LAK + defect scattering theory gives Al vacancy in Ni2Al3 (space group P-3m1) (the 1a Al site) (remark: not checked against measurements) an isotropic average of the dilute-limit defect resistivity per at.% of 17.2 μΩ cm per at.%.
transition-state theory on rev-vdW-DF2//r2SCAN+rVV10 gives SiH3Cl adsorbed on H-terminated Si(110) (one H per top-layer Si atom) (1.25 nm² cell, gas at 10 Pa) (remark: not checked against measurements) a log10 of the equilibrium fractional coverage by the intact molecule at 250 °C, ignoring reactions of -9.3.
r2SCAN+rVV10//rev-vdW-DF2 gives CHCC(a) → CH(a) + C2(a), CoSi2(110), Co/Si termination (remark: not checked against measurements) a reaction energy for separately adsorbed reactants and products of 0.31 eV.
rev-vdW-DF2 gives the surface dissociation step H2(ad) → 2 H(ad) on ruthenium(10-11) (remark: not checked against measurements) a reaction energy for separately adsorbed reactants and products of -0.81 eV.
r2SCAN+rVV10 gives the reaction Si-N + H2 → Si-H + H-N of one molecule with one Si-N bond in Si28B24N54C8H10 model of amorphous SiBCN with 8 at.% hydrogen (at one 1.86 Å bond picked for a low transition state, with the attacked Si bonded to 3 N and 1 C, and the leaving N to 3 Si at angles of 107° and 119° to the bond, in the product) (remark: the glass is a bond-switching model) a Si–N distance (attacked atom to leaving atom) of 2.67 Å, a separation between the Si under attack and the incoming molecule's attacking H of 1.47 Å, a H–H separation between the attacking and transferring atoms of the molecule of 2.71 Å and a distance between the leaving N and the transferred H of 1.02 Å.
ωB97M-V/SMD//B3LYP-D4 with no outer waters predicts that the aqueous conversion of [Ga(C3H6NO2)(H2O)4]²⁺ (octahedral, singlet, ligand bound by 1 amine N and 1 carboxyl O) to [Ga(C3H7NO2)(OH)(H2O)4]²⁺ (octahedral, singlet, ligand bound by 1 carboxyl O, protonated at amine N) (balanced by liquid water; ligand, in any protonation state: L-alaninate) (remark: not checked against measurements) has a standard ΔG at 25 °C of 4.7 kJ/mol.
LAK + Boltzmann transport with a constant mean free path gives Ni2Ta9S6 (space group P-62m) (r2SCAN structure) (remark: the same calculation in r2SCAN missed its lab check; so anisotropic that a polycrystal's value can lie far from the mean) an apparent Hall density at T = 295 K based on the magnitude of the average RH of 0.674 ×10²² cm⁻³ and a Hall mobility at 295 K divided by the mean free path in nm of 1.72 cm² V⁻¹ s⁻¹.
r2SCAN-D4//ωB97X-D3(BJ) predicts that the gas-phase proton-transfer reaction SiCl4 + HI → SiCl3I + HCl (remark: the same calculation in ωB97M-V missed its lab check on activation energies) has an activation enthalpy at 298 K relative to the separated reactants on the singlet surface of 161.4 kJ/mol.
r2SCAN-D4/SMD//B3LYP-D4 predicts that the aqueous cleavage of the Si-Ge bond of SiH2(OH)-Ge(SiH3)3 (a cluster model of SiGe) by water (3 further explicit waters, in pure water, associative path) (remark: this method missed its lab check) has a Gibbs energy change ΔG for forming the prereaction complex from the separated reactants at 25 °C of 11.3 kJ/mol, a G_rel of the 1st intermediate (adduct, T = 25 °C, referenced to separated reactants) of 45.0 kJ/mol, a Gibbs free energy of TS2 (Si–Ge bond cleavage with H transfer) relative to the separated reactants at 25 °C of 49.6 kJ/mol, a relative free energy of the bond-cleaved second intermediate bearing a new group on its center (25 °C, sum of isolated reactants set to zero) of 25.4 kJ/mol, a Gibbs free energy of TS3 (H transfer) relative to the separated reactants at 25 °C of 26.9 kJ/mol and a ΔG(separated reactants → product complex) at 25 °C of -54.9 kJ/mol.
DD-PBE0 on HSE06 geometries gives the N_C–Vac_Si complex in 4H-SiC (4H polytype, charge -2, spin 1/2, on the hexagonal site of C and the quasi-cubic site of Si, about C1 symmetry, nucleus: Si with 4 C at 1.83 to 1.90 Å, 1.83 Å from the atom with the most spin, the lower in isotropic coupling's size of 2 such) a Voronoi atomic spin population ρ of 0.010 electrons.
rev-vdW-DF2 on r2SCAN+rVV10 geometries predicts that one Y atom on free-standing pristine hexagonal bilayer SiO2 (remark: the same calculation in r2SCAN+rVV10 missed its lab check; the path didn't fully converge) has a relative energy of the permeation transition state (reference: isolated atom) of 0.66 eV.
HSE06 on r2SCAN geometries predicts that an H atom (neighbours Ga at 1.61 Å (which has 3 O), In at 1.96 Å (4 O); nearest O at 2.59 and 2.63 Å) at an O vacancy holding one H (charge 0; as H on metal; the missing O was bonded to 1 In and 2 Ga; nearest metals Ga at 1.6 Å, In at 2.1 Å, Ga at 2.4 Å, In at 3.5 Å and Zn at 3.5 Å) in a-InGaZnO4 at a low density of 5.53 g/cm³ (remark: a learned potential made the glass; this form is never the stable one in HSE06) has a s-orbital spin population in the atom's PAW sphere of 0.001 electrons.
ωB97X-D3(BJ) predicts that gaseous TaF5(NHMe2)⁻ (doublet, anion of: (dimethylamine)pentafluorotantalum) has a zero-point energy correction of 2.861 eV.
transition-state theory on HSE06-D3(BJ)//r2SCAN+rVV10 predicts that the etch step (*GeH)(*Si)2SiH + HCl(g) → (*GeH)(*Si)SiHCl + *SiH (HCl breaking the Si-Si back bond) on (2×1)-reconstructed Si0.5Ge0.5(100) surface with each dimer atom terminated by one hydrogen atom (at the Si that starts bonded to H at 1.49, Si at 2.35, Si at 2.36 and Ge at 2.46 Å, whose 2.36 Å bond breaks, 1.22 nm² cell) (remark: r2SCAN+rVV10 missed its lab check on barriers; a lower path may exist; one random arrangement of the alloy) has a base-10 logarithm of the reaction rate in s⁻¹ per unoccupied site, starting from the gaseous reactant at 1 Torr and 25 °C of -17.3, a base-10 logarithm of the reaction rate in s⁻¹ per unoccupied site, starting from the gaseous reactant at 1 Torr and 250 °C of -8.5, a base-10 logarithm of the reaction rate in s⁻¹ per unoccupied site, starting from the gaseous reactant at 1 Torr and 600 °C of -3.7, a base-10 logarithm of the first-order rate constant in s⁻¹ for reaction of the adsorbed reactant at 25 °C of -11.8 and a base-10 logarithm of the first-order rate constant in s⁻¹ for reaction of the adsorbed reactant at 250 °C of -1.6.
r2SCAN on r2SCAN+rVV10 geometries gives a freestanding polar orthorhombic (Pmn2_1) HfO2 (100) slab with 12 cation layers (indexed on a 3.4 × 5.1 × 3.8 Å cell, bare) (remark: not checked against measurements) a γ_surf (mean of both faces) of 1.96 J/m², an E_rel (reference: bulk monoclinic P21/c) of 520.7 meV per cation, an energy of the parent bulk crystal relative to the bulk monoclinic (P21/c) phase of 125.0 meV per cation and an absolute difference in E_vac between the top and bottom surfaces of 0.01 eV.
optB86b-vdW on r2SCAN geometries predicts that Rh migration by the vacancy mechanism in NiAl (space group Pm-3m) (on Al's site, paired with a vacancy of Al, rich limits set by the pure elements or spontaneous vacancies, ignoring other compounds) (remark: the same calculation in r2SCAN missed its lab check; a lower, disordered structure isn't counted; an upper bound; diffusion in real samples may be far faster) has an activation energy of diffusion with equilibrium vacancies, Ni-rich of 2.58 eV and an activation energy of diffusion with equilibrium vacancies, Al-rich of 3.64 eV.
transition-state theory on HSE06-D3(BJ)//r2SCAN+rVV10 gives the reaction [C5H7O2]* + HfCp(OMe)3 → OMe* + [C5H7O2]Hf(C5H5)(OMe)2 (HfCp(OMe)3 = (cyclopentadienyl)trimethoxohafnium) at a full inhibitor layer of acetylacetone (enol) (bound by Hacac + NH2* → C5H7O2* + NH3; 3.4 per nm²), less one molecule per cell, on amorphous Si3N4, surface groups: 4.3 NH2/nm² + 4.3 NH/nm² (1.16 nm² cell, gas at 10 Pa) (remark: not checked against measurements; an unconfirmed saddle; its edge-sharing tetrahedra may be unusually reactive; one patch of a glass that a learned potential made; the slab has a lower form; with estimated vibrations) a log10[k(250 °C)/s⁻¹] for the adsorbed precursor state reacting of -14.6.
transition-state theory on PBE0-D3(BJ)//ωB97M-V with Lindemann falloff predicts that the gas-phase reaction Sc(acac)3 → Sc(CH3C(O)CHC(CH2)O)(acac) + Hacac (Hacac: acetylacetone (enol), acac: acetylacetonate) (remark: the same calculation in ωB97M-V missed its lab check on main-group rates; the saddle lies below the separated products) has a log10 of an upper bound on the rate constant in s⁻¹ at 300 °C, in 100 Pa of N2 of -5.3.
ωB97M-V//ωB97X-D3(BJ) gives gaseous ReCl3 (name: rhenium trichloride) an Eel(S = 1) − Eel(S = 2) of 0.17 eV.
r2SCAN+rVV10 predicts that a single Cu adatom on Cu(100) with a quarter monolayer of O (remark: not checked against measurements; the added element's arrangement is assumed) has a hopping barrier along the easiest diffusion direction of 0.775 eV.
r²SCAN predicts that ZnO (space group P6_3mc) (wurtzite structure, in shear on (0001) along [1-100], other stresses relaxed) has a min. Zn-O distance at max. stress (neighbors defined at zero strain) of 1.96 Å and a largest separation of initially neighbouring zinc and oxygen atoms at the highest stress reached of 2.04 Å.
r2SCAN+rVV10 predicts that EtOH adsorbed on bare InP(110) (coverage 0.68 per nm², intact) has a substrate deformation energy E_def,sub of 0.09 eV, an adsorbate deformation energy of 0.03 eV, an interaction energy of the deformed adsorbate and surface of -1.21 eV and a nonlocal vdW term of the adsorption energy of -0.21 eV.
optB88-vdW//r2SCAN+rVV10 predicts that the reaction acetone → C3H5O* + H* (as an enolate) on OH-terminated amorphous Al2O3 (7.2 OH nm⁻²) (1.11 nm² cell) (remark: r2SCAN+rVV10 missed its lab check on barriers; a lower path may exist; one patch of a glass that a learned potential made; other bonds change too; the slab has a lower form) has a transition-state energy referenced to the reactants at infinite separation of -0.02 eV.
HSE06-D3(BJ)//r2SCAN+rVV10 predicts that a neutral P atom on Si's site in clean Si(001)-2×1 terminated by a monolayer of Sb (2.36 nm² cell) (remark: r2SCAN+rVV10 missed its lab check; includes a rearrangement of the surface; its electronic state is in doubt) has a third-layer segregation energy under a dimer row, referenced to the ninth layer, negative if favourable of -0.13 eV.
r2SCAN+rVV10 predicts that HfCp(NMe2)3 adsorbed on bare rutile SnO2(110) (coverage 0.78 per nm², intact) (remark: partly dissociated, with a bond stretched by over 18%; electrons probably enter the slab's conduction band, so it's sensitive to the cell and method; a lower structure may have been missed; at best metastable, as a reacted form is lower in r2SCAN+rVV10) has a d_min(N_ads-Sn_surf) of 2.31 Å, a d_min(Hf_ads-O_surf) of 2.02 Å, a d_min(C_ads-O_surf) of 1.42 Å, a largest Hf-C bond length change, adsorbed minus free molecule of 1.513 Å, a largest Hf-N bond length change, adsorbed minus free molecule of 0.161 Å and a largest change in d(C–C) from the free to the adsorbed molecule of 0.093 Å.
r2SCAN+rVV10 predicts that polar orthorhombic (Pca21) ZrO2 with Ba on 3.12% of the cation sites and compensating vacancies on 1.56% of the O sites ((111) film at -1% biaxial strain, one quasi-random Zr31BaO63 cell, uniform polarization reversal with oxygen crossing the cation planes, through Pbcm) (remark: not checked against measurements) has an energy barrier for polarization reversal of 119.1 meV per formula unit, an energy difference between the reversed and initial states at fixed dopant positions of -2.5 meV per formula unit, a spontaneous polarisation along c, taken as half the switched charge of 61.8 μC cm⁻² and an out-of-plane spontaneous polarization of 36.4 μC cm⁻².
r2SCAN+rVV10 gives a 2-atom cluster of rhodium on an α-cristobalite SiO2(101) slab terminated with 4.9 single silanols nm⁻² (unreacted with the surface) (remark: this method missed its lab check; rests on an intact structure that is metastable against reacting with the surface) an energy of the heaped or upright form less the flat-lying form of 0.10 eV.
PBE0-D3(BJ)//ωB97X-D3(BJ) gives the gas-phase dissociation In(acac)3 → In(acac)2 + acac (acac: acetylacetonato) (remark: not checked against measurements) a ΔE_diss(0 K) of 3.73 eV.
RPBE + transition-state theory with a kT/h prefactor gives regular Ge-Ge bond near the GeO2/Ge(001) interface (1.1 Å into the Ge from interface 1, total charge 0, reaction: Ge-Ge + H2 → Ge-H + H-Ge) (remark: one path at one site in one model; not checked against measurements) a zero-point-corrected log10 of the reverse reaction rate in s⁻¹ at 125 °C of -3.4 and a zero-point-corrected log10 of the reverse reaction rate in s⁻¹ at 400 °C of 3.5.
LAK on r2SCAN geometries predicts that an H atom (neighbours Zn at 1.82 Å (which has 3 O), Ga at 1.85 Å (4 O), In at 2.05 Å (5 O); nearest O at 2.44 and 2.51 Å) at an O vacancy holding one H (charge 0; as H on metal; the missing O was bonded to 1 In, 1 Ga and 2 Zn; nearest metals Zn at 1.7 Å, Zn at 1.9 Å, Ga at 2.2 Å, In at 2.3 Å and Zn at 2.8 Å) in amorphous In-Ga-Zn oxide (In:Ga:Zn = 1:3:6) (remark: not checked against measurements; a learned potential made the glass; it may ionize in a larger cell; this form is never the stable one in HSE06) has a ¹H isotropic hyperfine coupling constant of 98 MHz, a ¹H hyperfine interaction along the principal axis of weakest coupling of 89.0 MHz, a second-strongest principal hyperfine coupling to the hydrogen-1 nucleus of 92.0 MHz and a largest-magnitude principal value of the ¹H hyperfine tensor of 113 MHz.
ωB97M-V//ωB97X-D3(BJ) predicts that the gas-phase dissociation MoO2(NMe2)⁺ → MoO(NMe2)⁺ + O (remark: not checked against measurements; unsure, as CCSD(T) disagrees) has a dissociation energy at 0 K of 5.53 eV.
r2SCAN+rVV10 predicts that wurtzite Al0.67Sc0.33N with Y on 16.7% of the cation sites ((0001) film at +1% biaxial strain, one quasi-random Al24Sc16Y8N48 cell, single domain) (remark: not checked against measurements) has an elastic stiffness coefficient c11 (Voigt notation) of 251 GPa, an elastic stiffness coefficient c12 (Voigt notation) of 147 GPa, an elastic stiffness coefficient c13 (Voigt notation) of 127 GPa, an elastic stiffness coefficient c33 (Voigt notation) of 156 GPa and an elastic stiffness coefficient c44 (Voigt notation) of 103 GPa.